Computed values

At the r2SCAN+rVV10 level, the etch step (*O)3Si(OCH3) + HF(g) + HF(g) → (*O)2SiF(OCH3) + *OH + HF(g) (HF breaking the Si-O back bond, with a second HF as the proton's relay) on α-cristobalite SiO2(101) with a surface OCH3 density of 4.9 nm⁻² (computational cell spanning 1.63 nm² in the surface plane) shows a Si-F distance at the transition state (a bond that the reaction forms) of 2.01 Å, a F-H distance at the transition state (a bond that the reaction forms) of 1.12 Å, a O-H distance at the transition state (a bond that the reaction forms) of 1.07 Å, a transition-state F-H bond length, shorter of the two bonds broken of 1.16 angstrom, a F-H bond length at the saddle point, longer of two broken bonds of 1.34 angstrom and a scissile Si–O bond length in the transition structure of 1.77 angstrom.